First-principles data

formula; space group; theory; result
La₂Y₃ScSe₉; P3m1; GGA-PBEsol; enthalpy of formation -1.8 eV atom⁻¹
VRuCo₂; P4/mmm; PBEsol+DMFT; "long-time d-shell moment in the paramagnet (maximum over sites) 0.226 μ_B; largest unscreened (instantaneous) d-shell local moment 1.829 μ_B; mass enhancement m*/m 1.395"